Simulation summary

NiV2O6(20-3) (C2/m, #12) by r²SCAN → surface energy γ 0.59 J m-2
Zr6SiB11 (P-62m), (10-12) surface by r²SCAN → surface energy γ 2.76 J m-2
Be2AlF7(11-21) (P312, #149) by r²SCAN → surface energy γ 0.71 J m-2
In3BrCl3(01-12) (R3c, #161) by r2SCAN+rVV10 (remark: perhaps lowered by a distortion) → surface energy γ 0.08 J m-2
ordered Ge0.5Si0.5B19As19(01-11) (P1, #1) by r²SCAN (remark: may be polar) → surface energy γ 1.67 J m-2
Fe2CoNi(100) (P2/m, #10) by r²SCAN → surface energy γ 2.36 J m-2
HgAl2SiAs4 (I-42m), (103) surface by r²SCAN → surface energy γ 0.77 J m-2
CsAu2(110) (Pmma, #51) by r2SCAN+rVV10 → surface energy γ 0.49 J m-2
Tb2CoGeO6(11-2) (P2_1/c, #14) by r2SCAN+rVV10 → surface energy γ 1.64 J m-2
Nb5TcNi2B6(201) (Cm, #8), treated as non-magnetic by r²SCAN → surface energy γ 3.41 J m-2
BeSiO3(010) (Aem2, #39) by r²SCAN → surface energy γ 1.28 J m-2
NbWTc2 (Fm-3m), (100) surface by r²SCAN → surface energy γ 3.06 J m-2
CrTaN2(10-14) (P6_3/mmc, #194) by PBEsol → surface energy γ 2.70 J m-2
NbTe3Br(110) (C2/c, #15) by r2SCAN+rVV10 → surface energy γ 0.17 J m-2
MgHf3N4(100) (Pm-3m, #221) by r²SCAN → surface energy γ 1.61 J m-2
AgBS2(102) (I-42d, #122) by r²SCAN → surface energy γ 0.30 J m-2
WOF6(40-1) (Cm, #8) by r2SCAN+U+rVV10 → surface energy γ 0.13 J m-2
Dy2O3(111) (Ia-3, #206) by r²SCAN → surface energy γ 1.10 J m-2
BiIrTe6(11-20) (R-3, #148) by r²SCAN → surface energy γ 0.29 J m-2
W6Mo(21-37) (R-3m, #166) by r2SCAN+D4 → surface energy γ 3.92 J m-2
Mn3Ni2Zn (C2/m), (101) surface by r²SCAN → surface energy γ 1.82 J m-2
Li3SnGe2(001) (I4_1/a, #88) by r2SCAN+rVV10 → surface energy γ 0.68 J m-2
TiNiZn2(211) (F-43m, #216), treated as non-magnetic by r²SCAN → surface energy γ 1.94 J m-2
LiMg4HgSi(201) (P4/mmm, #123) by r²SCAN → surface energy γ 0.79 J m-2